Computed values

According to r²SCAN, ZrMn2BC (Cmcm, orthorhombic) has an abs(CQ) for Mn of 26.8 MHz, a highest ν_NQR(Mn) of 7.47 MHz, an electric field gradient Vzz at B of 0.78 ×10²¹ V/m², a quadrupole asymmetry parameter for boron of 0.46, an abs(CQ) for B of 0.766 MHz and a highest ν_NQR(B) of 0.396 MHz.
At the r²SCAN level, ZrZnGa (P63/mmc) shows an abs(CQ) for Zn of 10.1 MHz, a highest ν_NQR(Zn) of 3.04 MHz, an electric field gradient Vzz at Ga of 4.57 ×10²¹ V/m², a quadrupole asymmetry parameter for gallium of 0.00, an abs(CQ) for Ga of 18.9 MHz and a highest ν_NQR(Ga) of 9.44 MHz.
At the r2SCAN+rVV10 level, CsBrCl (I4/mmm, tetragonal) shows an abs(CQ) for Br of 650 MHz, a highest ν_NQR(Br) of 325 MHz, an electric field gradient Vzz at Cl of 8.79 ×10²¹ V/m², a quadrupole asymmetry parameter for chlorine of 0.00, an abs(CQ) for Cl of 17.4 MHz and a highest ν_NQR(Cl) of 8.68 MHz.
At the r2SCAN+rVV10 level, Sn(OH)Cl (C2/m) shows an abs(CQ) for Cl of 12.9 MHz and a highest ν_NQR(Cl) of 6.52 MHz.
According to r²SCAN, LaCoAl2 (Cmcm) has an abs(CQ) for Co of 103 MHz, a highest ν_NQR(Co) of 22.0 MHz, an electric field gradient Vzz at Al of 2.33 ×10²¹ V/m², a quadrupole asymmetry parameter for aluminum of 0.28, an abs(CQ) for Al of 8.25 MHz and a highest ν_NQR(Al) of 2.44 MHz.
At the r2SCAN+rVV10 level, BaIrSb (P213, cubic) shows an abs(CQ) for Sb of 230 MHz and a highest ν_NQR(Sb) of 68.9 MHz.
According to r²SCAN, CaLa4Mg2 (R-3m, rhombohedral) has an abs(CQ) for Mg of 1.04 MHz and a highest ν_NQR(Mg) of 0.311 MHz.
At the r2SCAN+rVV10 level, ordered Cs0.5Li0.5ZnBr3 (C2/c, monoclinic) shows an abs(CQ) for Li of 0.126 MHz, a highest ν_NQR(Li) of 0.066 MHz, an electric field gradient Vzz at Zn of 4.90 ×10²¹ V/m², a quadrupole asymmetry parameter for zinc of 1, an abs(CQ) for Zn of 14.5 MHz and a highest ν_NQR(Zn) of 3.82 MHz.
At the r²SCAN level, SrPdCuZn2 (Imm2, orthorhombic) shows an abs(CQ) for Pd of 78.2 MHz, a highest ν_NQR(Pd) of 21.9 MHz, an electric field gradient Vzz at Cu of -2.59 ×10²¹ V/m², a quadrupole asymmetry parameter for copper of 0.24, an abs(CQ) for Cu of 13.8 MHz and a highest ν_NQR(Cu) of 6.96 MHz.
At the r²SCAN level, BaGa2GeO6 (C2/c, monoclinic) shows an abs(CQ) for Ga of 32.4 MHz, a highest ν_NQR(Ga) of 18.6 MHz, an electric field gradient Vzz at Ge of -2.68 ×10²¹ V/m², a quadrupole asymmetry parameter for germanium of 0.81, an abs(CQ) for Ge of 12.7 MHz and a highest ν_NQR(Ge) of 2.00 MHz.
At the r2SCAN+U level, Rb2CrO3 (C2/c) shows an abs(CQ) for Cr of 18.5 MHz and a highest ν_NQR(Cr) of 9.48 MHz.
At the r²SCAN level, SrAu4Ge2 (C2/m, monoclinic) shows an abs(CQ) for Ge of 30.2 MHz and a highest ν_NQR(Ge) of 5.00 MHz.
At the r²SCAN level, Gd2Pd6Si (R-3m, rhombohedral) shows an abs(CQ) for Pd of 133 MHz, a highest ν_NQR(Pd) of 36.7 MHz, an electric field gradient Vzz at Si of -3.08 ×10²¹ V/m² and a quadrupole asymmetry parameter for silicon of 0.00.
At the r2SCAN+rVV10 level, terlinguaite (Hg2OCl) shows an abs(CQ) for Cl of 24.5 MHz and a highest ν_NQR(Cl) of 12.6 MHz.
At the r²SCAN level, MnAsSe (P21/c) shows an abs(CQ) for As of 219 MHz, a highest ν_NQR(As) of 110 MHz, an electric field gradient Vzz at Se of 24.7 ×10²¹ V/m² and a quadrupole asymmetry parameter for selenium of 0.15.
At the r2SCAN+U level, Ca2CoNpO6 (P21/c) shows an abs(CQ) for Co of 98.4 MHz and a highest ν_NQR(Co) of 20.9 MHz.
At the r2SCAN+rVV10 level, Rb2Sc2ZrTe6 (C2/m) shows an abs(CQ) for Sc of 3.94 MHz, a highest ν_NQR(Sc) of 0.844 MHz, an electric field gradient Vzz at Zr of -1.40 ×10²¹ V/m², a quadrupole asymmetry parameter for zirconium of 0.31, an abs(CQ) for Zr of 5.97 MHz and a highest ν_NQR(Zr) of 1.76 MHz.
According to r²SCAN, Sr2Zn4InSi3 (P-4m2, tetragonal) has an abs(CQ) for In of 319 MHz and a highest ν_NQR(In) of 53.2 MHz.
According to r²SCAN, ordered Cs0.5Rb0.5BH4 (R-3m, rhombohedral) has an abs(CQ) for Rb of 6.89 MHz, a highest ν_NQR(Rb) of 3.44 MHz, an electric field gradient Vzz at B of 0.098 ×10²¹ V/m², a quadrupole asymmetry parameter for boron of 0.00, an abs(CQ) for B of 0.096 MHz and a highest ν_NQR(B) of 0.048 MHz.
According to r²SCAN, Ba2GaAl4Si3 (P-4m2, tetragonal) has an abs(CQ) for Ga of 29.8 MHz and a highest ν_NQR(Ga) of 14.9 MHz.
According to r²SCAN, ScHfCo2 (P4/mmm) has an abs(CQ) for Hf of 283 MHz, a highest ν_NQR(Hf) of 60.6 MHz, an electric field gradient Vzz at Co of -0.15 ×10²¹ V/m², a quadrupole asymmetry parameter for cobalt of 0.15, an abs(CQ) for Co of 1.56 MHz and a highest ν_NQR(Co) of 0.333 MHz.
According to r2SCAN+rVV10, SmSI (R-3m, rhombohedral) has an abs(CQ) for I of 49.3 MHz and a highest ν_NQR(I) of 14.8 MHz.
According to r2SCAN+U, MnSi(BO3)2 (R-3, rhombohedral) has an abs(CQ) for O of 5.18 MHz and a highest ν_NQR(O) of 1.40 MHz.
According to r²SCAN, KLa2PtO5 (P4/mbm, tetragonal) has an abs(CQ) for La of 58.7 MHz and a highest ν_NQR(La) of 12.5 MHz.